First-principles data

formula  symmetry  system  theory  remark  result
TaNbSi₂P₂  P4mm, no. 99  -  r2SCAN  -  cell parameter a 3.426 Å; c-axis length 7.735 Å
Ga11GeSe6S6  P3  far pair  MACE-MPA-0+D3(BJ) (machine-learned potential)  -  pair interaction energy (negative = attractive) -0.208 eV
W3MoS4Te4  Cm  sheet, 1 layer  HSE06  -  valence band maximum below the vacuum level 5.4 eV
InGa3NAs3  Pm  neutral In vacancy, 32-atom cell  HSEsol  -  electronic density of states near the Fermi level (within about 0.4 eV) 0.206 states/eV per atom
MgZr3Ir2NiAl2  Amm2  -  LDA  doubtful: it includes the strain energy of another functional's geometry  formation enthalpy -0.7 eV per atom
Cd₄HgSeTe₄  Imm2, no. 44  -  PBEsol  -  computed lowest direct band-gap energy E_dir 0.181 eV
Ba-Sr-Zn compound BaSr₄Zn  P4/mmm, no. 123  In dopant on a Zn site (InZn), 1 of 4 replaced  r2SCAN  -  cell parameter a 4.087 Å; c-axis length 17.52 Å; average bond length at the dopant site (8 nearest neighbors) 3.467 Å; relative change in mean atomic volume 1.446 %
Co-Ni-Ga compound CoNi₅Ga₂  I4/mmm, no. 139  -  SCAN  doubtful: it includes the strain energy of another functional's geometry  mixing enthalpy with respect to Pm3̄m Co₃Ga and Pm3̄m Ni₃Ga 11.26 meV/atom
strontium manganese fluoride (SrMn₂F₆)  P3̄1m, no. 162  (101̄1) surface plane, film 10.5 angstroms in thickness  PBEsol  -  surface formation energy 0.4 J/m2
Sr-Co-Ga compound SrCo₂Ga₅  Immm, no. 71  (100) surface plane, film 9.9 angstroms in thickness  r2SCAN  -  WF 4.0 eV
Pt-Cu compound PtCu₈  I4/mmm, no. 139  -  r2SCAN  -  electronic density of states near the Fermi level (within about 0.4 eV) 0.285 states/eV per atom
scandium indium sulfide (ScInS₂)  -  (112̄0) slab, ca. 7 Å thick, in the ordered crystal's own setting, outermost S sites occupied by O  PBEsol  -  conduction band minimum below the vacuum level 3.2 eV
AlB₂P₂As  C2, no. 5  (100) surface plane, film 10.3 angstroms in thickness  r²SCAN+SOC  -  conduction band minimum below the vacuum level 4.2 eV
YAuBi2  C2/m  -  PBEsol  -  electronic density of states near the Fermi level (within about 0.4 eV) 0.437 states/eV per atom
Zn₂SnGeAsSb₃  P1, no. 1  -  r2SCAN  -  mixing enthalpy with respect to C2 Zn₂Sn₂AsSb₃ and C2 Zn₂Ge₂AsSb₃ 5.659 meV/atom
Lu₂S₂Te  Immm, no. 71  -  HSE06  -  atomic volume 29 Å³ per atom
Cd₂SSe  P4̄m2, no. 115  Te dopant on a Se site (TeSe), 1 of 8 replaced  LDA  doubtful: it includes the strain energy of another functional's geometry  substitution energy E_sub 0.5 eV
zincblende BAs  -  P dopant on a B site (PB), 1 of 27 replaced  PBEsol  doubtful  substitution energy E_sub 3.0 eV
NbNi2  P63/mmc  -  PBEsol  -  atomic volume 12 Å³ per atom
tungsten vanadium oxide (WVO₄)  P4̄2₁m, no. 113  Nb dopant on a W site (Nb_W), 12.5% Nb-doped  PBEsol  -  electronic density of states near the Fermi level (within about 0.4 eV) 0.405 states/eV per atom; spin polarization around the Fermi energy 5.46 %; maximum atom-resolved spin moment 1.202 μ_B
Hf₂TiIr₂PdZnIn₂  Amm2, no. 38  -  PBEsol  -  reflectivity at 589 nm 53.45 %; optical constant n at 589 nm 3.406; optical extinction coefficient at a wavelength of 589 nm 3.139; optical constant n at 193 nm 1.473; optical extinction coefficient at a wavelength of 193 nm 2.177
vanadium molybdenum boride (V₂MoB₄)  Immm, no. 71  (100) surface plane, film 7.5 angstroms in thickness  PBEsol  -  computed band gap 0.0 eV
V-W compound V₃W₅  P4/mmm, no. 123  neutral vacant W site (Va_W) (next to 5 V and 9 W), V-rich limit, 32-atom supercell  optPBE-vdW  doubtful: it includes the strain energy of another functional's geometry  defect formation enthalpy ΔHf 3.5 eV
B2CV6  R-3  -  PBEsol  -  formation enthalpy -0.3 eV per atom
DyCd2  P6/mmm  (11-20) surface, 7.4 Å film  PBEsol  -  average nearest-neighbour interatomic distance 2.985 Å; extent of the slab's atomic coordinates along the surface normal 5.047 Å; smallest interatomic separation 2.840 Å
SbPS₄  C222₁, no. 20  -  r2SCAN  -  effective mass of electrons 0.60 m₀
CaPt4Ge2  P42/mnm  neutral Pt-on-Ge antisite, 28-atom cell  HISS  -  electronic density of states near the Fermi level (within about 0.4 eV) 0.308 states/eV per atom
GeO  Pca21  sheet, 1 layer  HSE06  -  valence band maximum below the vacuum level 6.5 eV
Cs2GeBr6  Fm-3m  -  r²SCAN+SOC  -  computed band gap 1.4 eV
Rh-Zn-Al compound Rh₃Zn₂Al  Cmmm, no. 65  neutral vacant Al site (VAl), 36-site supercell  r2SCAN  -  average outward relaxation of the first-neighbor shell around the defect -0.030 Å; largest displacement magnitude among host-lattice atoms 0.043 Å
scandium cobalt arsenide (Sc₂CoAs)  Amm2, no. 38  P dopant on an As site (PAs), 1 of 6 replaced  r²SCAN+rVV10  -  substitution energy E_sub -0.4 eV
Sc-Hf-Co-Zn compound ScHfCoZn  P4mm, no. 99  (110) surface plane, film 4.5 angstroms in thickness  r2SCAN  -  surface formation energy 1.7 J/m2